With r2SCAN+rVV10, we obtain for the reaction MeSO3H → O3SMe* + H* (by O-H scission, opening one of the surface's Si-O bonds; MeSO3H = methanesulfonic acid) on methylated a-SiO$_{2}$ (SiOCH model) with 2.8 Si-CH$_{3}$ and 1.4 OH per nm² (in-plane cell area 1.45 nm²) (remark: one patch of a glass that a learned potential made; the slab may have a lower form) a Bader charge of the reacting Si atom at the transition state of 3.34 e and a Bader charge of the reacting H atom at the transition state of 0.64 e.
With r2SCAN+rVV10, we obtain for the reaction [C5H9O2]* + MoCl5 → Cl* + [C5H9O2]MoCl4 at a full inhibitor layer of pivalic acid (bound by tBuCOOH + NH2* → C5H9O2* + NH3; 3.4 per nm²), less one molecule per cell, on amorphous Si$_{3}$N$_{4}$, surface groups: 4.3 NH$_{2}$/nm² + 4.3 NH/nm² (in-plane cell area 1.16 nm²) (remark: one patch of a glass that a learned potential made; the slab has a lower form) a Bader charge of the reacting Si atom at the transition state of 3.10 e, a Bader charge of the reacting O atom at the transition state of -1.30 e, a Bader charge of the reacting Mo atom at the transition state of 2.01 e and a Bader charge of the reacting Cl atom at the transition state of -0.60 e.